Computed values

We ran HSE on a Ga-site vacancy close to the SiO2/GaN(1-100) interface (1.5 Å into the GaN from interface 2, at a site bonded to 4 N) (remark: one site in one model; not converged with the cell's size; this method missed its lab check) and found that its position of the vertical -2 → -3 level above the top of the valence band of GaN is 3.49 eV, its structural relaxation energy after vertical charging, q = -2 to q = -3 is 0.82 eV, its position of the vertical -3 → -2 level above the top of the valence band of GaN is 1.94 eV, its structural relaxation energy after vertical charging, q = -3 to q = -2 is 0.73 eV and its ΔQ between the relaxed geometries of charge states -2 and -3 is 1.9 amu^½ Å.

When vacancy-mediated migration of Fe in MoC (molybdenum monocarbide) in P-6m2 (on Mo's site, paired with a vacancy of Mo) is calculated with PBEsol on r²SCAN geometries, the magnetic moment of the iron atom in the minimum-energy configuration is 0 Bohr magnetons.

When Se on C's site in C in Fd-3m (charge +1, 1 unpaired electron, no free-carrier scattering, 1e20 defects/cm³) is calculated with HSE06 (partly with r²SCAN force constants) + T-matrix and Boltzmann transport (remark: the same calculation in r2SCAN missed its lab check on dopants that give free carriers; leaves out scattering by the defect's spin or reorientation; from a small supercell, whose images affect the defect strongly), the average phonon-defect scattering rate at 4 THz due to the mass difference only is 1.8 ns⁻¹, the average phonon-defect scattering rate at 6 THz due to the mass difference only is 16 ns⁻¹, the average phonon-defect scattering rate at 8 THz due to the mass difference only is 170 ns⁻¹, the average phonon-defect scattering rate at 12 THz due to the mass difference only is 210 ns⁻¹, the average phonon-defect scattering rate at 16 THz due to the mass difference only is 74 ns⁻¹ and the average phonon-defect scattering rate at 24 THz due to the mass difference only is 75 ns⁻¹.

We ran r²SCAN on r²SCAN+rVV10 geometries on a Cl atom (in ClF; bonded to F, and to O of the surface) of reacted ClF3 (split into ClF2 (on In and O) and F (on In)) on clean bixbyite In2O3(111) surface (coverage 0.56 per nm²) (remark: other products may be lower) and found that its net Bader charge of the chlorine atom in the ground state is 1.21 e.

When a Mo atom (bonded to 5 Cl, and to O of the surface) of intact adsorbed MoCl5 on amorphous SiO2 bearing 4.1 OH groups per square nanometer (coverage 0.69 per nm²) is calculated with r²SCAN on r²SCAN+rVV10 geometries (remark: one small patch, and a learned potential made the glass; the surface is metastable, as it has a lower form), the net Bader charge of the molybdenum atom in the ground state is 2.14 e, the atoms-in-molecules (AIM) charge on Mo with the core vacancy present and its charge counted is 1.81 e, the site-resolved Mo spin moment in the electronic ground state is 0.84 Bohr magnetons, the local spin moment of Mo in the presence of the core hole is 0.74 Bohr magnetons and the ΔN_Bader of the adsorbate (core-hole state minus ground state, overestimates charge transfer) is 0.20.

When the second transition state in the aqueous cleavage of the Si-O bond of Si(OSiH3)(OH)2-OH (a cluster model of SiO2) by H2F3⁻ (3 further explicit waters, etchant at 1 mol/L, associative path; at this point: Si-O breaks) is calculated with ωB97M-V/SMD//B3LYP-D4, the Wiberg bond order between the central Si and the leaving O is 0.22, the IAO charge on the central Si atom is 1.94 e and the IAO charge q(O) of the leaving atom is -0.76 e.

When CH3CH2OH(ads) → CH3CHOH(ads) + H(ads) on Rh(111) at a CH2CHCH2 precoverage of 3.0 nm⁻² (1.01 nm² cell) is calculated with RPBE//rev-vdW-DF2 (remark: not checked against measurements), the reaction energy with each species adsorbed separately is 0.62 eV.

We ran r²SCAN on HSE06 geometries on interstitial W in wurtzite GaN in P63mc (charge +2, spin 1, about Cs symmetry, nucleus: Ga with 3 N at 1.87 to 2.09 Å, 1 W at 2.38 Å and 5 Ga at 2.45 to 2.72 Å, part of the defect, 2.38 Å from the atom with the most spin) and found that its ⁶⁹Ga quadrupolar coupling constant C_Q is -65.7 MHz and its integrated spin magnetization in the atom's Voronoi volume is 0.022 electrons.

We ran HSE06-D3(BJ)//r²SCAN+rVV10 on the etch step F(g) → F (on the site's own Sn), with none of the surface's bonds parted (the first reaction of F• near the Sn-Si back bond of (*Si)2SnF2; once the site has reacted with 1 F2; Sn in place of the reacting Si atom) on (2×1)-reconstructed Si(100) carrying one F on every dimer atom (1.18 nm² cell) (remark: not checked against measurements; its electronic state is in doubt) and found that its reaction energy with the separated reactants as the zero of energy is -2.70 eV.

We ran RPBE//rev-vdW-DF2 on the reaction CH2CCHNCH* → CH2CCHN* + CH* on Al/Cu-terminated θ-CuAl2(101) (remark: not checked against measurements; the surface itself rearranges) and found that its reaction energy with each species adsorbed separately is 0.06 eV.

When a single Ir-for-Co substitution 3.0 Å under the mixed Co–Si termination of CoSi(100) is calculated with rev-vdW-DF2, the h_Ir above the clean-surface top atomic plane is -3.03 Å, the Ir displacement from the ideal lattice site is 0.03 Å, the nearest-neighbor Ir–Si distance is 2.39 Å, the nearest-neighbor Ir–Co distance is 2.70 Å, the Bader charge on Ir is -1.59 e and the maximum host-atom displacement is 0.13 Å.

When Pt(MeCp)Me3 adsorbed on fluorinated bixbyite Y2O3(111), with 3.1 bridging F per nm² (coverage 0.52 per nm², intact) is calculated with HSE06-D3//r²SCAN+rVV10 (remark: not checked against measurements), the E_ad (negative values indicate attraction to the surface) is -1.41 eV.

We ran r²SCAN on Sb-doped InGaZnO4 (R3m, 25% of Zn sites substituted, 3.1×10²¹ cm⁻³) (crystal with Ga and Zn in separate layers, periodic array of neutral dopants, at the undoped r2SCAN lattice, site symmetry 1, no spin-orbit coupling) (remark: not checked against measurements; the host is distorted throughout the cell; another form is close in energy, and other methods may prefer it; the valence band edge is ill-defined) and found that its calculated average in-gap impurity band energy relative to the VBM is 0.84 eV, its calculated lowest energy of the dopant-induced band in the gap, referenced to the top of the valence band is 0.26 eV, its calculated top of the impurity band in the band gap, measured from the valence band maximum is 1.04 eV, its electron filling of the in-gap dopant band is 100 %, its Sb contribution to the impurity band in the band gap is 27 % and its percentage of the dopant-induced band in the gap residing on the atoms next to antimony is 54 %.

When the reaction Al(N(CH3)2)3* → Al(N(CH3)2)2* + N(CH3)2* on Al/Sc-terminated Al3Sc(111) precovered with 2.0 Me-amd per nm² (2.03 nm² cell, Me-amd: N,N'-dimethylacetamidinate) is calculated with rev-vdW-DF2, the r(Al···N) of the scissile bond in the transition structure is 2.80 Å, the abs(ν_imag) at the TS, rigid slab is 68 cm-1, the Q_ads^TS (Bader, net) is -1.31 e and the ZPE correction to the forward barrier is -0.05 eV.

We ran r²SCAN on an O atom (bonded to 3 In and 1 Ga; 2.83 Å from the defect) at an O vacancy with one H 2.1 Å away (charge -1; as H on metal; the missing O was bonded to 3 Ga; the metals nearest to the vacant site are Ga at 1.7 Å, In at 1.7 Å, Ga at 2.7 Å, Ga at 3.3 Å and Ga at 3.4 Å) in amorphous InGaO_x (In/Ga = 1/1) (remark: such values missed their lab check; a learned potential made the glass; metals trap two of the electrons, and in HSE06 such forms are almost never as stable as charge +1; includes a lasting rearrangement of the glass) and found that its nuclear quadrupole coupling constant C_Q of ¹⁷O is -2.62 MHz and its quadrupole asymmetry parameter η is 0.89.

We ran HSE on P on the S site in Zn4SeS3 in P-43m (an ordered alloy, with the pure elements as reservoirs) (remark: not converged with the cell's size; not checked against measurements) and found that its formation energy in the +1 charge state with the Fermi level at the valence band maximum is 2.38 eV.